AlSbTeZn in No. 160
functional: r2SCAN with independent particles and HSE06's gap, where absorption reaches 1 per μm
photon energy at α = 1 × 10⁴ cm⁻¹: 2.21 eV